Calculated properties

freestanding ZrO2 membrane with (010) faces and 6 cation layers, derived from the monoclinic P21/c polymorph, each surface carrying 3 added H2O per 27 Å²
functional: r2SCAN+rVV10
remark: the same calculation in HSE06 missed its lab check; some molecules are loosely bound and turn easily; sensitive to the arrangement of H; the k-mesh can miss a band edge
ionization energy (IE) from the bulk VBM to the mean vacuum level of the two faces: 5.78 eV